Calculated properties

The (0001) surface of D019 MgCd3 [P63/mmc] (5.1 Å film) was studied in PBE, where its specific surface energy equals 0.45 J m⁻².